Simulation summary

* a-InGaZnO (In:Ga:Zn = 2:2:1), O atom (bonded to 1 In, 2 Ga and 1 Zn at 1.88 to 2.55 Å), quenched, defect-free, sample ID 7: r2SCAN with semicore states (remark: such values missed their lab check; a learned potential made the glass) oxygen-17 quadrupolar coupling C_Q 2.95 MHz
* reaction Ru(EtCp)(dmpd)* → Ru(EtCp)* + dmpd* on Ru(0001) precovered with 5.0 H per nm², 1.59 nm² cell, dmpd: 2,4-dimethylpentadienyl: RPBE//rev-vdW-DF2 (remark: the search may have missed a lower arrangement of the layer; DFT didn't follow the whole path; the clean surface's value is doubtful) ΔE_a,app (covered − clean), with gas-phase reference states 0.28 eV
* α-cristobalite SiO2(101) surface with a single-silanol density of 4.9 nm⁻², reaction O-H* + Mn(EtCp)2 → O-Mn(EtCp)* + EtCpH (first ligand exchange), 1.63 nm² slab cell: ωB97M-V//r2SCAN+rVV10 (remark: r2SCAN+rVV10 missed its lab check on barriers; a higher saddle may lie on the way; a spin crossing wasn't calculated) ΔE‡ (from the adsorbed state) 0.58 eV, E_a,rev (from adsorbed products) 0.89 eV, effective energy barrier including the desorption step (largest climb from any state to any later state) 1.21 eV
* wurtzite gallium(III) nitride, N interstitial, charge 0, Cs symmetry, local vibrational mode: the 3rd highest of 4, in a phonon gap: r²SCAN (remark: its lab check passed, but had no case like this) vibrational frequency in the harmonic approximation 448 1/cm, harmonic wavenumber after ¹⁴N → ¹⁵N isotopic substitution at the defect N atom 442 1/cm, harmonic LVM frequency (¹⁵N instead of ¹⁴N on one atom 1.35 Å away from the defect nitrogen) 444 1/cm
* gaseous GaF3(py)⁻, doublet, anion of: trifluoro(pyridine)gallium: ωB97X-D3(BJ) r(Ga-F) (center to ligand) 1.795 Å, gallium–nitrogen distance 1.908 Å, smallest angle between two Ga–F bonds at the same Ga atom 108 °, max. bond angle F-Ga-F 112 °, smallest F–Ga–N bond angle 108 °, largest ∠F–Ga–N 112 °
* indium gallium oxide (amorphous, 1 In per 1 Ga), O atom (bonded to 3 Ga; 2.55 Å from the defect) at interstitial H (charge -1; as H on metal; nearest metals Ga at 1.6 Å, Ga at 2.0 Å, Ga at 2.8 Å, In at 3.2 Å and In at 3.2 Å): LAK on r2SCAN geometries (remark: such values missed their lab check; a learned potential made the glass; usually not the lowest form at this charge) oxygen-17 quadrupolar coupling C_Q 3.91 MHz
* first intermediate in the aqueous cleavage of the Ge-Ge bond of Ge(GeH3)2F-GeH3 (a cluster model of germanium) by F⁻, 3 further explicit waters, etchant at 1 mol/L, associative path; at this point: adduct: ωB97M-V/SMD//B3LYP-D4 Wiberg index of the scissile Ge–Ge bond to the leaving group 0.96, intrinsic atomic orbital (IAO) charge on the Ge center 0.51 e, leaving-germanium IAO charge 0.28 e
* gaseous RuHF⁺, cation of: fluorohydridoruthenium: ωB97M-V//ωB97X-D3(BJ) ground-state 2S + 1 value 4
* gas-phase dissociative ionization e⁻ + AlCl2(dmae) → AlCl(dmae)⁺ + Cl + 2 e⁻, dmae: 2-dimethylaminoethoxo: r2SCAN-D4//ωB97X-D3(BJ) (remark: not checked against measurements) thermochemical onset at 0 K 11.01 eV
* the gas-phase reaction SnCl2(OMe2) → SnCl2 + Me2O: r2SCAN-D4//PBE0-D3(BJ) (remark: not checked against measurements) bond strength as the dissociation enthalpy at T = 298 K 70.3 kJ mol⁻¹
* CH2NH* dissociation to CH2* + NH* over the Ru/Si-terminated CsCl-type RuSi(110) slab: optB88-vdW//rev-vdW-DF2 (remark: not checked against measurements) reaction energy for separately adsorbed reactants and products 0.03 eV
* Σ33 (554)[1-10] symmetric tilt grain boundary in fcc Al: r2SCAN + Landauer transport (remark: this method missed its lab check) RA 0.297 fΩ m², mean electron reflection probability 29.3 %, Landauer conductance per unit cross-sectional area 0.9859 ×10¹⁵ S/m²
* the gas-phase abstraction Ni(acac)2 + OH → Ni(CH3C(O)CHC(CH2)O)(acac) + H2O, acac: acetylacetonate: ωB97X-D3(BJ) (remark: a ground state's spin is unsure) length of the reacting C–H bond in the first reactant 1.10 Å, Mayer bond order of the first reactant's reacting carbon–hydrogen bond 0.96, atomic charge of Ni in the first reactant from Hirshfeld population analysis 0.42 e, Hirshfeld atomic charge of the carbon at the reaction centre in the first reactant -0.12 e
* F/a-Al2O3 at 7.2 F atoms nm⁻², F atom (bonded to Si, and to Al of the surface; F-Si 1.73 Å, F-surface Al 1.98 Å) of intact adsorbed SiF4, adsorption density 0.90 nm⁻²: r2SCAN ΔSCF on r2SCAN+rVV10 geometries (remark: not checked against measurements; one small patch, and a learned potential made the glass; the surface is metastable, as it has a lower form; at best metastable, as a reacted form is lower; a bond of the surface opens) ΔBE(F 1s) vs. F bonded to Si in SiF4(g) -1.15 eV, initial-state contribution to the F 1s core-level shift relative to F bonded to Si in gas-phase SiF4 0.53 eV, core-hole screening part of the F 1s CLS relative to F bonded to Si in an isolated SiF4 molecule -1.68 eV
* indium gallium zinc oxide [R3m], substitutional Re impurity at the In site: G0W0@r2SCAN + r2SCAN relaxation energies (remark: spin-orbit coupling matters here, and is left out; less sure for a partly filled d or f shell; an unsure finite-size correction; the host's gap may be too narrow; not converged with the cell's size; not checked against measurements) charge-state transition level (+4/+3) referenced to the VBM 0.63 eV
* reaction iPr-dad* → CH3CH(CH3)NCHCHNC(CH3)CH3* + H* on Al/Ni-terminated NiAl(110), iPr-dad: 1,4-diisopropyl-1,4-diazabutadiene: optB88-vdW//rev-vdW-DF2 (remark: the same calculation in rev-vdW-DF2 missed its lab check) barrier height from the adsorbed reactant to the transition state 0.80 eV, E_TS relative to the gas-phase reactant -1.45 eV
* gas-phase reaction BCl2Br → BClBr + Cl: CCSD(T)//PBE0-D3(BJ) (remark: not checked against measurements) bond strength as the dissociation enthalpy at T = 298 K 485.2 kJ mol⁻¹
* a-InGaZnO (In:Ga:Zn = 4:2:3), H atom (of a hydroxyl; nearest O at 1.039 and 1.45 Å; its O has Ga at 1.84 Å (which has 4 O), Zn at 1.93 Å (4 O)) at interstitial H (charge -1; as a hydroxyl; nearest metals Ga at 2.2 Å, Zn at 2.2 Å, Ga at 2.5 Å, Zn at 2.6 Å and In at 3.1 Å): HSE06 on r2SCAN geometries (remark: such values missed their lab check, which had only other elements; a learned potential made the glass; metals trap two of the electrons, and in HSE06 such forms are almost never as stable as charge +1; includes a lasting rearrangement of the glass) quadrupolar coupling C_Q(²H) 0.117 MHz, η_Q 0.20
* I atom transfer from adsorbed SiFI to the Si-terminated Mo3Si(110) surface, leaving SiF*: RPBE//rev-vdW-DF2 barrier height from the adsorbed reactant to the transition state 0.21 eV
* gallium zinc oxide (amorphous, 1 Ga per 5 Zn), O atom (bonded to 4 Zn at 1.90 to 2.06 Å), quenched, defect-free, sample ID 1: LAK on r2SCAN geometries (remark: such values missed their lab check; a learned potential made the glass; the sign means little, as η is near 1) oxygen-17 quadrupolar coupling C_Q -0.54 MHz
* crystalline germanium (Fd-3m) doped to 1.4×10²¹ cm⁻³ with substitutional phosphorus (3.12 atomic percent), neutral dopants in a periodic supercell, undoped r2SCAN lattice parameters, without SOC, CBM taken at L: HSE06 on r2SCAN geometries (remark: not checked against measurements) Ω_cell × rms electron–dopant matrix element M_kk′ for k and k′ 1.11 Å⁻¹ apart at 0.03 eV from the band edge 51 eV Å³
* amorphous In-Zn oxide (In:Zn = 1:3), O atom (bonded to 4 Zn at 1.93 to 2.18 Å), defect-free, quenched sample 2: HSE06 on r2SCAN geometries (remark: such values missed their lab check; a learned potential made the glass) oxygen-17 quadrupolar coupling C_Q -1.83 MHz
* Rh [Fm-3m], (001) top surface, current along [110], single crystal with fully diffuse surfaces: r2SCAN + a Boltzmann size-effect model (remark: not checked against measurements) 295 K resistivity of a square nanowire, 5 nm × 5 nm cross-section 9.96 uOhm cm, 295 K resistivity of a square nanowire, 10 nm × 10 nm cross-section 7.27 uOhm cm, 295 K resistivity of a square nanowire, 20 nm × 20 nm cross-section 5.86 uOhm cm
* isolated He⁰–Kr⁰ atom pair, lowest electronic state found, relative to the separated-atom limit: scalar-relativistic LDA (remark: the same calculation in r2SCAN missed its lab check on noble gases' repulsion below 80 eV) interaction energy at a separation of 2.2 Å 0.322 eV, interaction energy at a separation of 2.4 Å 0.119 eV, interaction energy at a separation of 2.6 Å 0.031 eV, interaction energy at a separation of 2.8 Å -0.003 eV, interaction energy at a separation of 3 Å -0.013 eV
* bare (100) face of TiN, reaction [C2H5O]* + MoO2Cl2 → Cl* + [C2H5O]MoO2Cl at a full inhibitor layer of ethanol (bound by EtOH → C2H5O* + ½ H2; 6.7 per nm²), less one molecule per cell,, 10 Pa gas pressure, 1.78 nm² cell: transition-state theory on optB88-vdW//r2SCAN+rVV10 (remark: not checked against measurements; no saddle was found; the products lie above the transition state; with estimated vibrations) log10 of the reaction probability at 400 °C -0.5
* indium gallium oxide (amorphous, 1 In per 5 Ga), O atom (bonded to 1 In and 2 Ga; 3.33 Å from the defect) at an O vacancy (charge 0; the missing O was bonded to 1 In and 2 Ga; nearest metals In at 1.5 Å, Ga at 1.8 Å, Ga at 2.5 Å, Ga at 3.4 Å and Ga at 3.7 Å): r²SCAN (remark: such values missed their lab check; a learned potential made the glass) oxygen-17 quadrupolar coupling C_Q 5.35 MHz, η_Q 0.10
* bare Pt(111), one impact of a neutral 14.3 eV Xe atom, incident at 45° from the normal, on a line that passes 0.44 Å from Pt at the top and 1.89 Å from Pt at the top, slab at 0 K: RPBE molecular dynamics (remark: not checked against measurements; one trajectory, not a mean) maximum xenon penetration past the outermost surface atom (negative if short of it) -1.62 Å, greatest recoil energy of any of the slab's atoms 5.55 eV
* an isolated pair of neutral Mn and Ge atoms, lowest electronic state found, spin-unrestricted: scalar-relativistic r2SCAN number of spin-up minus spin-down electrons with the atoms 1.2 Å apart 3, number of spin-up minus spin-down electrons with the atoms 1.3 Å apart 3, number of spin-up minus spin-down electrons with the atoms 1.4 Å apart 5
* fluorinated monoclinic HfO2(-111), with 18.3 F per nm², reaction Hf* + 4 F* + 3 H(Me2amd)(g) → Hf vacancy + HfF(Me2amd)3(g) + 3 HF(g) (Me2amd = N,N'-dimethylacetamidinate) at a top Hf atom (originally bonded to already come out onto the surface, 6.3 Å from its site, and has 6 F), in a rebuilt form of the surface, 1.31 nm² cell: RPBE//r2SCAN+rVV10 (remark: r2SCAN+rVV10 missed its lab check on which materials etch; the surface has many rebuilt forms, and lower ones may exist; the surface is metastable, as it has a lower form) total reaction energy per atom removed 3.43 eV
* Ti(NMe2)4 adsorbed on bare RuAl(110), associative (non-dissociative) adsorption at 1.00 nm⁻²: rev-vdW-DF2 (remark: the same calculation in r2SCAN+rVV10 missed its lab check) energy of adsorption, negative when adsorption is favorable -2.54 eV
* gas-phase dissociation MoCl3(NCMe) → MoCl3 + MeCN, NCMe: acetonitrile: ωB97M-V//ωB97X-D3(BJ) (remark: not checked against measurements) bond cleavage energy at 0 K 0.77 eV
* FSG (SiOF) with 7 at.% F (modeled as Si36F8O68), reaction Si-F + HBr → Si-Br + HF of one molecule with one Si-F bond, for a single site chosen for its low-energy transition state, bond length 1.59 Å, the Si under attack bound to 1 F and 3 O and the departing F to 1 Si: r2SCAN+rVV10 (remark: this method missed its lab check on reaction energies; the glass is a bond-switching model) overall reaction energy from the separated molecule and glass to the reacted glass and gaseous by-product (negative if exothermic) 0.60 eV